With DFT-HSE06, we obtain for a vacant O site neighboring a substitutional P impurity at the Si site in low quartz (silica) (charge 0, spin 1/2, about C1 symmetry, nucleus: O with 2 Si at 1.61 to 1.64 Å, 1.64 Å from the atom with the most spin, the higher in isotropic coupling's size of 2 such) a principal ¹⁷O hyperfine value (smallest in size) of -35.2 MHz, a principal ¹⁷O hyperfine value (middle in size) of -36.6 MHz, a principal ¹⁷O hyperfine value (largest in size) of -73.7 MHz and a core-polarization part of the isotropic ¹⁷O hyperfine coupling of 9.28 MHz.

Calculations on an O self-interstitial neighboring interstitial H in IGZO (P2/m) (Ga and Zn ordered in rows, charge 0, spin 1/2, about C1 symmetry, nucleus: O with 1 H at 0.97 Å, 1 Ga at 1.86 Å and 2 Zn at 1.97 to 2.20 Å, part of the defect, 2.23 Å from the atom with the most spin) with DFT-HSE06 (remark: this charge is never the stable one) yield a principal ¹⁷O hyperfine value (smallest in size) of -15.7 MHz, a principal ¹⁷O hyperfine value (middle in size) of -16.0 MHz, a principal ¹⁷O hyperfine value (largest in size) of -86.7 MHz and a core-polarization part of the isotropic ¹⁷O hyperfine coupling of 19.4 MHz.

With DFT-HSE06, we obtain for a vacant Al site in sapphire (aluminum oxide) (charge +3, spin 2, about C1 symmetry, nucleus: O with 1 O at 1.49 Å and 2 Al at 2.08 to 2.15 Å, 2.67 Å from the atom with the most spin) (remark: a lower, rearranged state exists; the state is in doubt; the ground state is unsure) a principal ¹⁷O hyperfine value (smallest in size) of -1.53 MHz, a principal ¹⁷O hyperfine value (middle in size) of -5.30 MHz, a principal ¹⁷O hyperfine value (largest in size) of -8.27 MHz and a core-polarization part of the isotropic ¹⁷O hyperfine coupling of 2.89 MHz.

Calculations on a substitutional Fe impurity at the Zr site in m-zirconium dioxide (charge +1, spin 5/2, about C1 symmetry, nucleus: O with 1 Fe at 2.07 Å and 3 Zr at 2.11 to 2.24 Å, 2.07 Å from the atom with the most spin) with DFT-HSE06 yield a principal ¹⁷O hyperfine value (smallest in size) of -9.94 MHz, a principal ¹⁷O hyperfine value (middle in size) of -10.1 MHz, a principal ¹⁷O hyperfine value (largest in size) of -20.2 MHz and a core-polarization part of the isotropic ¹⁷O hyperfine coupling of 3.00 MHz.

Calculations on interstitial H neighboring interstitial H in ordered Hf0.5Zr0.5O2 (Pc) (polar orthorhombic phase, Hf and Zr in alternate (001) planes, charge -1, spin 1/2, about C1 symmetry, nucleus: O with 1 H at 2.13 Å, 2 Hf at 2.13 to 2.20 Å and 2 Zr at 2.13 to 2.33 Å, 4.6 Å from the atom with the most spin) with DFT-HSE06 (remark: this charge is never the stable one) yield a principal ¹⁷O hyperfine value (smallest in size) of -11.0 MHz, a principal ¹⁷O hyperfine value (middle in size) of -11.2 MHz, a principal ¹⁷O hyperfine value (largest in size) of -27.7 MHz and a core-polarization part of the isotropic ¹⁷O hyperfine coupling of 4.11 MHz.

With DFT-HSE06, we obtain for a substitutional Sc impurity at the In site in bixbyite indium(III) oxide (Ia-3) (charge +1, spin 1/2, on the In site with 6 O at a mean 2.19 Å, about C1 symmetry, nucleus: O with 4 In at 2.12 to 2.30 Å, 2.74 Å from the atom with the most spin) a principal ¹⁷O hyperfine value (smallest in size) of 5.98 MHz, a principal ¹⁷O hyperfine value (middle in size) of 6.31 MHz, a principal ¹⁷O hyperfine value (largest in size) of -43.3 MHz and a core-polarization part of the isotropic ¹⁷O hyperfine coupling of 14.3 MHz.

With DFT-HSE06, we obtain for a vacant O site neighboring a vacant Mg site in rock-salt magnesium oxide (charge +1, spin 1/2, about C4v symmetry, nucleus: O with 5 Mg at 2.02 to 2.06 Å, 3.07 Å from the atom with the most spin, mean of 4 alike) a principal ¹⁷O hyperfine value (smallest in size) of 1.59 MHz, a principal ¹⁷O hyperfine value (middle in size) of 1.61 MHz, a principal ¹⁷O hyperfine value (largest in size) of -10.6 MHz and a core-polarization part of the isotropic ¹⁷O hyperfine coupling of 3.22 MHz.

Calculations on a substitutional N impurity at the O site neighboring a substitutional N impurity at the O site in monoclinic hafnia (P2_1/c) (charge +3, spin 1/2, on the O site with 3 Hf at a mean 2.08 Å and the O site with 3 Hf at a mean 2.08 Å, about C1 symmetry, nucleus: O with 4 Hf at 2.14 to 2.24 Å, 2.6 Å from the atom with the most spin) with DFT-HSE06 yield a principal ¹⁷O hyperfine value (smallest in size) of -1.33 MHz, a principal ¹⁷O hyperfine value (middle in size) of -1.50 MHz, a principal ¹⁷O hyperfine value (largest in size) of -5.69 MHz and a core-polarization part of the isotropic ¹⁷O hyperfine coupling of 0.84 MHz.